First-principles data

When Fe$_{4}$Co$_{8}$GaSi$_{3}$ (space group R-3m, rhombohedral) is calculated with r²SCAN+DMFT at 600 K with a fixed double counting, the sensitivity of the electrical resistivity to a factor-of-ten decrease in the assumed scattering rate is 10 %, the DMFT power factor in the paramagnetic state at 600 K is 9.0 μW/(cm K²) and the κ$_{e}$(600 K) from paramagnetic DMFT is 9.7 W/(m K). We ran r²SCAN+DMFT at 600 K with a fixed double counting on Fe$_{2}$Ni$_{8}$Ge (space group C2/m, monoclinic) and found that its sensitivity of the electrical resistivity to a factor-of-ten decrease in the assumed scattering rate is 7 %, its DMFT power factor in the paramagnetic state at 600 K is 0.4 μW/(cm K²) and its κ$_{e}$(600 K) from paramagnetic DMFT is 16.3 W/(m K).